With DFT-r2SCAN, we obtain for the copper chromium tin sulfide Cu2Cr3SnS8 in R-3m (for T = 600 K) (remark: metallic, and in good metals electrons carry most of the heat; the lattice part leaves out scattering by electrons, so may be too high) a lattice thermal conductivity within one 100 nm grain (a) of 3.0 W/(m K), a lattice thermal conductivity within one 100 nm grain (b) of 3.0 W/(m K) and a lattice thermal conductivity within one 100 nm grain (c) of 2.8 W/(m K).
With r2SCAN+U, we obtain for the neodymium iron oxide Nd3FeO6 in Cmc2_1 (for T = 600 K) a lattice thermal conductivity within one 100 nm grain (a) of 1.8 W/(m K), a lattice thermal conductivity within one 100 nm grain (b) of 1.6 W/(m K) and a lattice thermal conductivity within one 100 nm grain (c) of 2.2 W/(m K).
With DFT-r2SCAN, we obtain for the zinc manganese indium sulfide ZnMnInS4 in Imma (for T = 300 K) (remark: metallic, and in good metals electrons carry most of the heat; the lattice part leaves out scattering by electrons, so may be too high) a lattice thermal conductivity within one 100 nm grain (a) of 2.8 W/(m K), a lattice thermal conductivity within one 100 nm grain (b) of 2.7 W/(m K) and a lattice thermal conductivity within one 100 nm grain (c) of 2.5 W/(m K).
Calculations on CuAlGeSe4 in I-4 (for T = 600 K) with DFT-r2SCAN yield a lattice thermal conductivity within one 100 nm grain (a) of 2.0 W/(m K), a lattice thermal conductivity within one 100 nm grain (b) of 2.0 W/(m K) and a lattice thermal conductivity within one 100 nm grain (c) of 2.1 W/(m K).
Calculations on the strontium manganese nitride Sr2MnN3 in P-1 (for T = 600 K) with DFT-r2SCAN yield a lattice thermal conductivity within one 100 nm grain (a) of 1.2 W/(m K), a lattice thermal conductivity within one 100 nm grain (b) of 1.7 W/(m K) and a lattice thermal conductivity within one 100 nm grain (c) of 1.8 W/(m K).
With r2SCAN+U, we obtain for Ba4CaMn2MoO12 in R3m (for T = 300 K) a lattice thermal conductivity within one 100 nm grain (a) of 1.2 W/(m K), a lattice thermal conductivity within one 100 nm grain (b) of 1.2 W/(m K) and a lattice thermal conductivity within one 100 nm grain (c) of 1.2 W/(m K).
With r2SCAN+rVV10, we obtain for Sn3TeSe8 in R-3m (for T = 300 K) a lattice thermal conductivity within one 100 nm grain (a) of 3.9 W/(m K), a lattice thermal conductivity within one 100 nm grain (b) of 3.9 W/(m K) and a lattice thermal conductivity within one 100 nm grain (c) of 0.59 W/(m K).
With DFT-r2SCAN, we obtain for K2Ge(IO3)6 in R-3 (at 600 K) a lattice thermal conductivity within one 100 nm grain (a) of 1.1 W/(m K), a lattice thermal conductivity within one 100 nm grain (b) of 1.1 W/(m K) and a lattice thermal conductivity within one 100 nm grain (c) of 0.92 W/(m K).
With DFT-r2SCAN, we obtain for perovskite NaSbO3 in Pnma (at 300 K) a lattice thermal conductivity within one 100 nm grain (a) of 5.9 W/(m K), a lattice thermal conductivity within one 100 nm grain (b) of 6.0 W/(m K) and a lattice thermal conductivity within one 100 nm grain (c) of 6.3 W/(m K).
Calculations on the magnesium cobalt vanadium oxide Mg14CoVO16 in P4/mmm (for T = 600 K) with r2SCAN+U yield a lattice thermal conductivity within one 100 nm grain (a) of 8.3 W/(m K), a lattice thermal conductivity within one 100 nm grain (b) of 8.3 W/(m K) and a lattice thermal conductivity within one 100 nm grain (c) of 9.3 W/(m K).
With DFT-r2SCAN, we obtain for LaSF in P6_3/mmc (for T = 300 K) a lattice thermal conductivity within one 100 nm grain (a) of 3.6 W/(m K), a lattice thermal conductivity within one 100 nm grain (b) of 3.6 W/(m K) and a lattice thermal conductivity within one 100 nm grain (c) of 2.7 W/(m K).
With r2SCAN+U, we obtain for the copper magnesium cobalt oxide CuMgCoO4 in Imma (for T = 300 K) a lattice thermal conductivity within one 100 nm grain (a) of 17 W/(m K), a lattice thermal conductivity within one 100 nm grain (b) of 16 W/(m K) and a lattice thermal conductivity within one 100 nm grain (c) of 16 W/(m K).